Simulation summary

We ran TASK on the (0001) face of In3Rh2 (P-3m1, #164) (film thickness 10.9 Å) and found that its work function is 4.24 eV.
We ran DFT-LDA on Si at the As position (Si_As) in Sc4AsTe3 (Cmmm, #65) (on 1 of 4 sublattice sites) (remark: doubtful: it includes the strain energy of another functional's geometry) and found that its substitution energy is 1.26 eV.
We ran DFT-LDA on a neutral O vacancy defect (Va_O) (2-fold site) in V2Mg2O7 (C2/m, #12) (33-site supercell, all Δμ = 0 relative to the elemental phases) (remark: doubtful: it includes the strain energy of another functional's geometry) and found that its defect formation energy is 4.36 eV.
When the (100) face of AgMg2BaSi (I4mm, #107) (film thickness 6.8 Å) is calculated with DFT-LDA (remark: doubtful: it includes the strain energy of another functional's geometry), the surface energy is 0.95 J/m2.
When neutral antisite Au on the Mg sublattice (Au_Mg) in AuMgBa (P-6m2, #187) (24-atom simulation cell) is calculated with r²SCAN+D4, the density of states within about 0.4 eV of the Fermi level is 0.687 states/eV per atom.
When the (110) surface of Ca2Cr3O8 (C2/m) (15.3 Å film) is calculated with DFT (PBEsol), the computed band gap is 0.00 eV.
When Bi4PtNiRu2Ti4 (I-4, #82) is calculated with MACE-MPA-0 (machine-learned potential), the shear modulus (Hill average) is 27.45 GPa, the Young's modulus (Hill average) is 76.47 GPa, the highest zone-centre vibration of the computed cell is 216.3 cm⁻¹, the energy of mixing from Ti2RuNiBi2 and Ti2RuPtBi2 in the I-42d structure is -2.346 meV/atom, the Poisson's ratio (Hill average) is 0.393 and the longitudinal speed of sound in a polycrystal is 3.927 km/s.
When the (100) face of Al4Ag5 (I4/mmm, #139) (film thickness 8.7 Å) is calculated with vdW-DF-cx (remark: doubtful: it includes the strain energy of another functional's geometry), the surface energy is 1.30 J/m2.
When a sheet of Ga2SeS (P2/m) (2 layers) is calculated with rVV10, the mean electron mass is 0.16 m_e.
We ran r2SCAN meta-GGA on PdMo3Se8 (R-3, #148) and found that its density is 7.033 g/cm³, its mean distance to the nearest neighbour is 2.563 Å, its lattice constant a is 8.842 Å, its lattice constant c is 10.73 Å, its mean distance from Pd to its 6 nearest neighbours is 2.637 Å and its mean distance from Mo to its 6 nearest neighbours is 2.567 Å.
When Ta3Te5Se (Cm, #8) is calculated with r²SCAN+D3(BJ), the bulk modulus is 40 GPa.
We ran r²SCANh on Cr substituting for Mn in H4MnPO5F (P-1) (1 in 4) and found that its computed widest gap near the Fermi level is 2.878 eV, its computed gap between filled and empty levels is 2.878 eV, its net spin moment of the cell is 19 μB and its largest spin moment on one atom is 4.621 μB.
We ran DD-RSH-CAM on Pb at the Ca position (Pb_Ca) in WCaO4 (I41/a, #88) (12.5% Pb doping) and found that its computed widest gap near the Fermi level is 6.513 eV and its computed gap between filled and empty levels is 6.513 eV.
We ran BEEF-vdW on a sheet of SrH2S2 (P-3m1, #164) (2 monolayers) and found that its hole mass (harmonic mean over directions) is 0.893 m_e.
When the (100) surface of Fe2Ir (C2/m) (8.3 Å film) is calculated with HSE06 hybrid DFT, the density of states within about 0.2 eV of the Fermi level is 0.342 states/eV per atom, the spin polarisation near the Fermi level is -25.56 % and the largest spin moment on one atom is 3.341 μB.
We ran HSE06 hybrid DFT on In3YLa2Se4S2 (P-1, #2) and found that its computed band gap is 1.78 eV.
We ran PET-MAD-S 1.6 (machine-learned potential) on the (010) face of ordered Hf0.5Zr0.5WC2 (C2/m, #12) (film thickness 4.7 Å) and found that its surface energy is 3.27 J/m2.
We ran r2SCAN meta-GGA on Sc2RhGeSi (C2/m) and found that its computed band gap is 0.00 eV.
We ran r2SCAN meta-GGA on Ni14MnAs (P4/mmm, #123) and found that its density of states within about 0.4 eV of the Fermi level is 1.000 states/eV per atom, its spin polarisation near the Fermi level is -64.52 % and its largest spin moment on one atom is 3.635 μB.
We ran rev-vdW-DF2 on HfTi4NbN6 (P3m1) and found that its density of states within about 0.4 eV of the Fermi level is 0.424 states/eV per atom.
When Pd6ScGe2 (P-62m, #189) is calculated with r2SCAN meta-GGA, the energy of formation is -0.57 eV/atom.
We ran r2SCAN meta-GGA on a neutral In vacancy in Hg2InAlCl4 (Cm) (32-atom cell) and found that its mean outward shift of the defect site's first shell of neighbours is 0.051 Å and its largest shift of a host atom is 0.230 Å.
When a neutral Cl vacancy defect (Vac_Cl) (site 2 of 2) in In2YRbCl6 (R3, #146) (30-atom simulation cell) is calculated with DFT (PBEsol), the net spin moment of the cell is 1 μB and the largest spin moment on one atom is 0.193 μB.
We ran r2SCAN meta-GGA on Sn at the Ga position (Sn_Ga) in ordered Zr2Ga0.5Al0.5 (P4/mcc, #124) (on 1 of 4 sublattice sites) and found that its lattice constant a is 6.785 Å, its lattice constant c is 5.476 Å, its mean distance from the doped site to its 10 nearest neighbours is 2.925 Å and its change in volume per atom is 1.561 %.
When the (100) face of IrYSi3 (I4mm, #107) (film thickness 8.3 Å) is calculated with HSE06 hybrid DFT, the density of states within about 0.2 eV of the Fermi level is 0.322 states/eV per atom.
When Se at the Te position (Se_Te) in AgLuTe2 (P-3m1, #164) (on 1 of 18 sublattice sites) is calculated with PET-OMAD-S+D3(BJ) (machine-learned potential), the substitution energy is -0.64 eV.
We ran r²SCAN+D4 on the (010) face of Cs2TeO2F4 (C2/m, #12) (film thickness 9.4 Å) and found that its computed smallest direct gap is 3.905 eV.
When the (100) face of Co2ZrP2 (I4/mmm, #139) (film thickness 3.7 Å) is calculated with DFT (PBEsol), the mean distance to the nearest neighbour is 2.261 Å, the distance between the film's outermost nuclei is 2.796 Å and the shortest distance between two atoms is 2.138 Å.
When the (10-11) face of Bi3Mn2 (R-3c, #167) (film thickness 8.5 Å) is calculated with r2SCAN meta-GGA, the density of states within about 0.2 eV of the Fermi level is 0.405 states/eV per atom, the spin polarisation near the Fermi level is 14.55 % and the largest spin moment on one atom is 4.346 μB.
When Pb at the Ag position (Pb_Ag) in NbAgCs2S4 (P-1, #2) (on 1 of 4 sublattice sites) is calculated with HSE06 hybrid DFT, the substitution energy is 1.46 eV.
When La5Ag4Sn (P4/mmm) is calculated with DFT (PBEsol), the lowest optical phonon at the zone centre (negative if imaginary) is 28.21 cm⁻¹.
When a neutral In vacancy defect (Vac_In) (site 3 of 5) in ordered In0.625Ga0.125Al0.25As (Pm, #6) (32-site supercell, all Δμ = 0 relative to the elemental phases) is calculated with PET-OMat-S (machine-learned potential), the defect formation energy is 3.10 eV.